Crystal & Symmetry & Case & Theory & Calculated minimum vertical band gap [eV] & Strain energy [meV/atom] & Average in-plane stress (tensile positive) [GPa] \\
\hline
Ga5P4Sb & Imm2 & -0.5% biaxial strain in the (100) plane & HSE06 & 1.404 & 0.604 & -0.893 \\